Simulation summary

Cu2Al3 [P-3m1], interstitial N next to a vacancy of Al, vacancy on the 2d Al site, in a hole beside the vacant site by RPBE (remark: not checked against measurements; a lower pair with a displaced host atom isn't counted; only metastable, as the same atoms are lower as a pair) → defect formation energy relative to the lowest-energy N site at the Cu-rich limit where a native defect becomes spontaneous 1.03 eV, defect formation energy relative to the lowest-energy N site at the Al-rich limit where a native defect becomes spontaneous 1.50 eV, formation energy relative to the most stable N site, at the midpoint of the chemical potential range 1.24 eV
monoclinic AuAl [No. 11], nitrogen in an interstitial position, cell with β = 92° by DFT-PBEsol (remark: not checked against measurements; a lower pair with a displaced host atom isn't counted) → defect formation energy relative to the lowest-energy N site at the Au-rich limit where a native defect becomes spontaneous 0.62 eV, defect formation energy relative to the lowest-energy N site at the Al-rich limit where a native defect becomes spontaneous 1.58 eV, formation energy relative to the most stable N site, at the midpoint of the chemical potential range 1.10 eV
cubic Al (aluminium) [No. 225], nitrogen in an interstitial position neighboring a monovacancy by RPBE (remark: not checked against measurements) → defect formation energy relative to the lowest-energy N site 0.99 eV
Pt2Al3 [P-3m1], off-center N on Pt's site by DFT-PBEsol (remark: not checked against measurements; a lower pair with a displaced host atom isn't counted) → defect formation energy relative to the lowest-energy N site at the Pt-rich limit where a native defect becomes spontaneous 0.55 eV
cubic NiAl (nickel monoaluminide) [No. 221], off-center N on the Ni site by RPBE (remark: not checked against measurements) → defect formation energy relative to the lowest-energy N site at the Ni-rich limit where a native defect becomes spontaneous 0.04 eV
cubic Ta (elemental tantalum) [No. 229], nitrogen in an interstitial position neighboring a monovacancy by DFT-PBEsol (remark: not checked against measurements) → defect formation energy relative to the lowest-energy N site 2.79 eV